DFT results

With TASK, we obtain for arsenic on the silicon site near the Si4O5N2/silicon(001) interface (site with 1 N and 3 O neighbors in amorphous Si4O5N2, 1.6 Å away from interface 2) (remark: one site in one model; includes a wider rearrangement of the stack; not converged with the cell's size; the same calculation in HSE06 missed its lab check) a Fermi energy relative to the Si VBM at which charge states +1 and 0 are equally stable of 0.37 eV.
Calculations on an ordinary bond between two Si atoms with extra N close to where SiO2 meets the (001) face of silicon (interface model 3) (d_int = 1.6 Å (in Si, from interface #1)) with DFT-HSE06 (remark: one site in one model; a metastable level; its rebonding leaves an atom further out short of a bond; this method missed its lab check) yield a Fermi energy relative to the Si VBM at which charge states 0 and -1 are equally stable of 0.71 eV.
Calculations on V_Si near the interface of HfO2/SiO2 on Si(110) (in Si, 6.5 Å from interface 1 (upper Si(110) face in contact with SiO2), site coordinated by 4 Si) with TASK (remark: one site in one model; a nearby site is lower; a lower state of another sort isn't counted; a broken-symmetry spin state; the same calculation in HSE06 missed its lab check) yield a Fermi energy relative to the Si VBM at which charge states 0 and -1 are equally stable of 0.55 eV.
Calculations on near-interface O interstitial in Si2N2O/Si(001) (host a-Si2N2O, depth from interface 1: 4.4 Å, bonded neighbors: 2 Si at q = 0, 3 Si at q = -2) with DFT-r2SCAN (remark: one site in one model; a metastable level in HSE06; not converged with the cell's size; the same calculation in HSE06 missed its lab check) yield a Fermi energy relative to the Si VBM at which charge states -1 and -2 are equally stable of 0.15 eV.
With DFT-HSE06, we obtain for an O vacancy with 2 N in place of 2 O beside it near the interface of Al2O3 on Si(001) (d = 0.2 Å from interface 1 (upper Si(001)/a-Al2O3 interface) into amorphous Al2O3) (remark: one site in one model; includes a wider rearrangement of the stack; its rebonding leaves an atom further out short of a bond; this method missed its lab check) a Fermi energy relative to the Si VBM at which charge states +1 and -2 are equally stable of 0.31 eV.
Calculations on interstitial H near the interface of ZrO2/SiO2 on Si(001) (2.7 Å into the a-SiO2 layer from interface 3, its second interface with ZrO2, bonds to 1 O when charged +1, to 1 Si when charged -1) with TASK (remark: one site in one model; the same calculation in HSE06 missed its lab check) yield a Fermi energy relative to the Si VBM at which charge states +1 and -1 are equally stable of 0.40 eV.
With DFT-r2SCAN, we obtain for a Si vacancy with added H near the interface of HfO2 on Si(001) (3.1 Å into the Si from interface 1, the upper (001) face of Si against HfO2) (remark: one site in one model; one charge is only metastable; the same calculation in HSE06 missed its lab check) a Fermi energy relative to the Si VBM at which charge states -1 and -2 are equally stable of 1.14 eV.